DFT results

Calculations on the InAl2PAs2 (010) surface [Cm] (6.1 Å slab) with PBE+D4 yield an ionization potential of 5.22 eV.

Calculations on the orthorhombic ZnSiN2 (100) surface (5.2 Å slab) with PBEsol yield an ionization potential of 5.61 eV.

Calculations on the (11-20) surface of wurtzite AlN [P63mc] (4.7 Å film) with PBE yield an ionization potential of 5.36 eV. Experiment gives AlN (P63mc) an ionisation energy of 9.5 eV (air-exposed epitaxial film, unchanged after sputter and anneal, synchrotron ARUPS).

Calculations on an ultrathin sheet of PtTe2 with LDA yield an ionization potential of 4.98 eV.